Compound; System; Theory; Remark; Transition-state destabilisation relative to the clean surface, both energies referenced to the gas (positive = less stable) [eV]
reaction Ir(hfac)(CO)2* → Ir(CF3C(O)CC(CF3)O)(CO)2* + H* on Ir(211) precovered with 4.4 Al per nm²; 1.82 nm² cell, hfac: hexafluoroacetylacetonate; RPBE//rev-vdW-DF2; "the barrier may be too high, as the path starts above the reactants' lowest state; the clean surface's value is doubtful"; -0.92